Crystal  Symmetry  Functional  Root-mean-square displacement of Rb along one axis at 0 K [Å]  Root-mean-square displacement of Mg along one axis at 0 K [Å]  Root-mean-square displacement of F along one axis at 0 K [Å]
cubic perovskite RbMgF3  Pm-3m  r2SCAN  0.043  0.050  0.061